amorphous mixed oxide of indium, gallium and zinc in the atomic proportions 1:1:4, Zn atom (neighbours O at 1.92, 1.93, 2.02 and 2.04 Å; nearest metal Ga at 2.88 Å; 2.36 Å from the defect) at interstitial H (charge 0; as H on metal; nearest metals Zn at 1.8 Å, Zn at 2.1 Å, Ga at 2.4 Å, Zn at 2.4 Å and Zn at 2.9 Å) by HSE06 on r2SCAN geometries (remark: a learned potential made the glass; this form is never the stable one in HSE06) => s-orbital spin population in the atom's PAW sphere -0.003 electrons, np↑ − np↓ within the atomic PAW sphere -0.003 electrons, d contribution to the atomic spin moment inside the PAW sphere 0.003 electrons
unsupported (110) nanosheet comprising 8 cationic layers of m-HfO₂ (P21/c), double-sided HF adsorption, 3 per side per 38 Å² cell by r2SCAN+rVV10 (remark: not checked against measurements) => mean interplanar spacing of cation planes 1 and 2 over both film surfaces, indexed from each surface inwards 1.567 angstrom, mean interplanar spacing of cation planes 2 and 3 over both film surfaces, indexed from each surface inwards 2.057 angstrom, mean interplanar spacing of cation planes 3 and 4 over both film surfaces, indexed from each surface inwards 1.540 angstrom, mean interplanar spacing of cation planes 4 and 5 over both film surfaces, indexed from each surface inwards 2.079 angstrom
the reaction Cu(hfac)2* → Cu(hfac)* + hfac* on Al-terminated θ-CuAl2(001), hfac: hexafluoroacetylacetonate by optB88-vdW//rev-vdW-DF2 (remark: this method puts whole depositions too far uphill; the surface itself rearranges) => reaction energy for separately adsorbed reactants and products -1.30 eV
Al_2/4H-SiC(0001) with each topmost Si atom capped by one H, non-reacted adsorption configuration by PBEsol (remark: the same calculation in r2SCAN+rVV10 missed its lab check) => energy of the heaped or upright form less the flat-lying form 0.28 eV
amorphous mixed oxide of indium, gallium and zinc in the atomic proportions 3:1:1, Zn atom (bonded to 4 O; 2.71 Å from the defect) at an O vacancy (charge +2; the missing O was bonded to 2 In and 2 Zn; nearest metals Zn at 2.2 Å, In at 2.4 Å, In at 2.5 Å, Zn at 2.7 Å and Ga at 3.4 Å) by LAK on r2SCAN geometries (remark: such values missed their lab check; a learned potential made the glass) => zinc-67 quadrupolar coupling C_Q 27.7 MHz
beta-Ga2O3 in C2/m, Li on Ga's site next to Li on Ga's site, in its lowest form at each charge by DD-r2SCAN (remark: the pair may not be bound; the supercell may bias an open shell's anisotropy; not checked against measurements) => lowest diagonal component of the elastic dipole tensor in its principal axes, for charge state -3 and a Fermi level at the valence band edge (positive if it swells the crystal) 3.9 eV, elastic dipole P_mid (intermediate eigenvalue, positive for outward expansion of the crystal), charge -3, EF = VBM 6.7 eV, P_max(q = -3, EF = E_VBM), largest eigenvalue of the elastic dipole tensor (positive = expansion) 8.2 eV
Mg_Ga–Hf_Ga complex at a (101̄0)-oriented 180° domain wall in wurtzite-phase GaN, zigzag IDB*, q = 0, defect sites (0.333, 0.667, 0) and (-0.667, -0.333, 0) in the nonpolar parent cell, 1 defect per 99 Å² by PBEsol on r2SCAN+rVV10 geometries (remark: not checked against measurements) => trapping energy of the defect at the domain wall, positive if attractive 0.151 eV, magnitude of the defect energy difference between the two domains 0.000 eV
Ga-doped tetragonal (P42/nmc) ZrO₂ with Ga on 6.25% of cation sites and compensating vacancies on 1.56% of O sites, film constrained in plane to the (111) net of the polar phase, biaxially strained by 0%, own lowest-energy orientation, alloy modeled by one Zr₃₀Ga₂O₆₃ SQS by PBEsol (remark: not checked against measurements) => pseudocubic short-axis length 5.059 angstrom, bpc (apc ≤ bpc ≤ cpc) 5.068 angstrom, longest pseudocubic lattice parameter 5.186 angstrom